Sr2LaAl2Sb4 (strontium lanthanum aluminum antimonide) (C2/m) by r²SCAN+rVV10 => interband ε2 (0.5 eV) 11, interband ε2 (0.75 eV) 8.6, interband ε2 (1 eV) 6.4, interband ε2 (1.25 eV) 6.8, interband ε2 (1.5 eV) 6.9, interband ε2 (2 eV) 11
Sr3Ag2Sb3 (Cmcm) by r²SCAN+rVV10 => interband ε2 (0.5 eV) 12, interband ε2 (0.75 eV) 7.9, interband ε2 (1 eV) 6.6, interband ε2 (1.25 eV) 9.7, interband ε2 (1.5 eV) 10, interband ε2 (2 eV) 8.8
Cs3Tl2Br5Cl2 (I4/mmm) by r²SCAN+rVV10 => interband ε2 (3 eV) 1.2, interband ε2 (5 eV) 0.78
Sc3Te2Se (C2/m) by DFT (r2SCAN) => interband ε2 (0.5 eV) 73, interband ε2 (0.75 eV) 30, interband ε2 (1 eV) 26, interband ε2 (1.25 eV) 19, interband ε2 (1.5 eV) 11, interband ε2 (2 eV) 4.6
intermetallic Th8In (I4/mmm) by DFT (r2SCAN) => interband ε2 (0.5 eV) 203, interband ε2 (0.75 eV) 122, interband ε2 (1 eV) 80, interband ε2 (1.25 eV) 57, interband ε2 (1.5 eV) 47, interband ε2 (2 eV) 29
La2SnSi2 (lanthanum tin silicide) (P4/mbm) by DFT (r2SCAN) => interband ε2 (0.5 eV) 46, interband ε2 (0.75 eV) 34, interband ε2 (1 eV) 39, interband ε2 (1.25 eV) 35, interband ε2 (1.5 eV) 33, interband ε2 (2 eV) 21
Ni6AlB3 (Cmc21) by DFT (r2SCAN) => interband ε2 (0.5 eV) 77, interband ε2 (0.75 eV) 40, interband ε2 (1 eV) 29, interband ε2 (1.25 eV) 28, interband ε2 (1.5 eV) 25, interband ε2 (2 eV) 18
intermetallic La2Zn15Al2 (R-3m) by DFT (r2SCAN) => interband ε2 (3 eV) 16, interband ε2 (5 eV) 5.9
Y4ZrSb5 (yttrium zirconium antimonide) (I4/mmm) by r²SCAN+rVV10 => interband ε2 (3 eV) 12, interband ε2 (5 eV) 10
Pt2MnAl (P4/mmm) by DFT (r2SCAN) => interband ε2 (0.5 eV) 20, interband ε2 (0.75 eV) 42, interband ε2 (1 eV) 49, interband ε2 (1.25 eV) 46, interband ε2 (1.5 eV) 36, interband ε2 (2 eV) 22
intermetallic NbVFe4 (F-43m) by DFT (r2SCAN) => interband ε2 (3 eV) 18, interband ε2 (5 eV) 8.7
fcc Tl by DFT (r2SCAN) => interband ε2 (0.5 eV) 19, interband ε2 (0.75 eV) 19, interband ε2 (1 eV) 18, interband ε2 (1.25 eV) 16, interband ε2 (1.5 eV) 14, interband ε2 (2 eV) 12
CaNiAs2 (calcium nickel arsenide) (Cmcm) by DFT (r2SCAN) => interband ε2 (0.5 eV) 75, interband ε2 (0.75 eV) 38, interband ε2 (1 eV) 24, interband ε2 (1.25 eV) 16, interband ε2 (1.5 eV) 13, interband ε2 (2 eV) 11
intermetallic Sc2Ru3Zn (R-3m) by DFT (r2SCAN) => interband ε2 (0.5 eV) 81, interband ε2 (0.75 eV) 61, interband ε2 (1 eV) 51, interband ε2 (1.25 eV) 40, interband ε2 (1.5 eV) 38, interband ε2 (2 eV) 25
Sc6GaTe3S2 (C2/m) by DFT (r2SCAN) => interband ε2 (0.5 eV) 9.7, interband ε2 (0.75 eV) 5.9, interband ε2 (1 eV) 7.1, interband ε2 (1.25 eV) 13, interband ε2 (1.5 eV) 17, interband ε2 (2 eV) 10
Ta2NbAu (P4/mmm) by DFT (r2SCAN) => interband ε2 (3 eV) 16, interband ε2 (5 eV) 13